Hf3Au4Sn4 (I-42m) was studied in r²SCAN, where its shear modulus G equals 44 GPa and its modulus of elasticity equals 115 GPa.
Within r²SCAN, HfNb3C4 (P-3m1) is found to have a shear modulus G of 177 GPa and a modulus of elasticity of 442 GPa.
NbMo2Ga (Fm-3m) was studied in r²SCAN, where its shear modulus G equals 37.7 GPa and its modulus of elasticity equals 107 GPa.
AlV3O6F2 (Cm) was studied in r2SCAN+U, where its shear modulus G equals 61 GPa and its modulus of elasticity equals 162 GPa.
PrMoO3 (Pnma) was studied in r2SCAN+U, where its shear modulus G equals 70 GPa and its modulus of elasticity equals 186 GPa.
Mg3Zr4N7 (Cmmm) was studied in r2SCAN+rVV10, where its shear modulus G equals 158 GPa and its modulus of elasticity equals 381 GPa.
Within r2SCAN+rVV10, KTiAs (P4/nmm) is found to have a shear modulus G of 19 GPa and a modulus of elasticity of 48 GPa.
Within r²SCAN, LaIr3SiB (P-6m2) is found to have a shear modulus G of 101 GPa and a modulus of elasticity of 263 GPa.
Within r2SCAN+rVV10, Hg4ZnBr10 (R-3m) is found to have a shear modulus G of 6 GPa and a modulus of elasticity of 17 GPa.
KCdBr3 (R-3) was studied in r²SCAN, where its shear modulus G equals 6 GPa and its modulus of elasticity equals 18 GPa.
Within r2SCAN+rVV10, AlSiP (Pmn21) is found to have a shear modulus G of 55 GPa and a modulus of elasticity of 138 GPa.
HfTiRu2 (Fm-3m) was studied in r²SCAN, where its shear modulus G equals 107 GPa and its modulus of elasticity equals 277 GPa.